Calculations on NiPtBi3 (space group P21/m) with r2SCAN meta-GGA yield a shortest distance from Pt to its first shell of neighbours of 2.813 Å and a longest distance from Pt to its first shell of neighbours of 3.029 Å.

Calculations on Mn2Rh5Cu (space group I4/mmm, No. 139) (at 4 GPa) with PET-OMat-S (machine-learned potential) (remark: not the ground state) yield a volume of 13.3 Å³/atom.